Simulation summary

antifluorite Li2O, Sc(Li) defect, 1/32 substitution by r2SCAN meta-GGA -> substitution energy 4.48 eV
TaWMoN3 (P3), Sb substituting for Mo, 1 in 6 by HSE06 hybrid DFT (remark: doubtful: it includes the strain energy of another functional's geometry) -> substitution energy 3.38 eV
ordered In0.75Al0.25Sb (Cm), Si(Sb) defect (site 7 of 8), 1/16 substitution by HSE06 hybrid DFT -> substitution energy 1.42 eV
VZr3Te8 (R-3m), Bi(Te) defect (next to 1 V and 2 Zr), 1/16 substitution by r2SCAN+D3(BJ) (remark: doubtful: it includes the strain energy of another functional's geometry) -> substitution energy 1.56 eV
NbSr2N3 (C2/c), P(N) defect (site 3 of 4), 1/12 substitution by r2SCAN meta-GGA -> substitution energy 0.57 eV
InAu5 (P4/mmm), Ni(Au) defect (next to 9 Au and 1 In), 1/20 substitution by PET-OMat-S (machine-learned potential) -> substitution energy 0.50 eV
UYO4 (I41/amd), W(U) defect, 1/4 substitution by GGA-PBEsol (remark: doubtful) -> substitution energy 5.95 eV
PdNiGa (P4/nmm), Fe substituting for Pd, 1 in 8 by GGA-PBEsol (remark: doubtful) -> substitution energy 1.41 eV
Sn2ZrSc3N2 (P3m1), Ti(Zr) defect, 1/4 substitution by r2SCAN+SOC (remark: doubtful: it includes the strain energy of another functional's geometry) -> substitution energy 0.37 eV
Sc4C2Bi (R-3m), Cd(Bi) defect, 1/4 substitution by HSE06 hybrid DFT -> substitution energy 0.65 eV
TiFe4Si3 (P4/mmm), As(Si) defect (site 1 of 3), 1/12 substitution by GGA-PBEsol -> substitution energy 1.97 eV
Ta3YN6 (P21/m), P(N) defect (site 6 of 6), 1/24 substitution by PET-OMat-S (machine-learned potential) -> substitution energy 3.36 eV
Al3InPAs3 (Pmm2), Ga(Al) defect (site 3 of 3), 1/12 substitution by GGA-PBEsol -> substitution energy 0.33 eV
InNiLa3S7 (P63), Cl(S) defect (site 1 of 3), 1/14 substitution by GGA-PBEsol (remark: not the ground state) -> substitution energy -0.25 eV
Ta2NbN3 (P63/mmc), Ti substituting for Ta, 1 in 16 by HSE06 hybrid DFT -> substitution energy -0.99 eV
SnNa2F6 (P-31m), O(F) defect, 1/36 substitution by r2SCAN meta-GGA -> substitution energy 3.73 eV
SnGe4 (C2/m), In substituting for Sn, 1 in 6 by HSE06 hybrid DFT (remark: doubtful: it includes the strain energy of another functional's geometry) -> substitution energy -0.08 eV
In3RuBa (R-3m), Ir(Ru) defect, 1/7 substitution by GGA-PBEsol -> substitution energy -0.33 eV
AlB3P3As (Pm), Se(As) defect, 1/8 substitution by optB88-vdW (remark: doubtful: it includes the strain energy of another functional's geometry) -> substitution energy 1.09 eV
Si7CGe6 (R3), B(Si) defect (site 2 of 3), 1/14 substitution by SevenNet-l3i5 (machine-learned potential) -> substitution energy 0.90 eV
orthorhombic SiSe2 (Ibam), Ru substituting for Si, 1 in 12 by HSE06+D3(BJ) -> substitution energy 2.22 eV
Cd3Zn2S3Te2 (Cm), Ga substituting for Cd (site 3 of 3), 1 in 9 by DFT-LDA (remark: doubtful: it includes the strain energy of another functional's geometry) -> substitution energy 0.90 eV
bct Pa, Sc(Pa) defect, 1/32 substitution by HSE06 hybrid DFT (remark: doubtful: it includes the strain energy of another functional's geometry) -> substitution energy 0.59 eV
gamma-TaNO, Na(Ta) defect (next to 4 N and 2 O), 1/16 substitution by GGA-PBEsol (remark: doubtful: the cell isn't fully relaxed) -> substitution energy 6.66 eV
epsilon-In2S3, Ti(In) defect, 1/16 substitution by PET-OMat-S (machine-learned potential) -> substitution energy -1.83 eV
PdPtZr6 (Pm-3), Ti(Zr) defect, 1/24 substitution by HSE06 hybrid DFT -> substitution energy 0.09 eV
GaInLi2Se4 (I-4), Si(Ga) defect, 1/5 substitution by vdW-DF-cx (remark: doubtful: it includes the strain energy of another functional's geometry) -> substitution energy 1.88 eV
BiIn4AuNi6 (P-6m2), Cd(In) defect (site 2 of 3), 1/12 substitution by r2SCAN+SOC (remark: doubtful: it includes the strain energy of another functional's geometry) -> substitution energy 0.65 eV
Cu2RhBa2 (R-3m), Zn(Cu) defect, 1/14 substitution by MACE-MPA-0 (machine-learned potential) -> substitution energy -0.49 eV
monoclinic FeAsO4, Ni(Fe) defect, 1/8 substitution by GGA-PBEsol (remark: not the ground state) -> substitution energy 1.93 eV
PtIr2 (Cmcm), Co(Pt) defect, 1/12 substitution by GGA-PBEsol -> substitution energy -0.14 eV
Nb5Te4 (I4/m), Ta(Nb) defect (12-fold site), 1/15 substitution by optPBE-vdW (remark: doubtful: it includes the strain energy of another functional's geometry) -> substitution energy 0.20 eV